Task: estimate the mBJ result for rutile SnO2 (biaxially strained by +1% in the (100) plane).
Answer: calculated minimum direct band gap 2.941 eV
Experimentally, unstrained SnO2 (rutile, P42/mnm) has a band gap of 3.5 eV.

Q: What does SCAN+rVV10 give for Al2BAs3 (#119) (biaxially strained by +1.5% in the (001) plane)?
A: The cell volume per atom is 19.9 Å³/atom.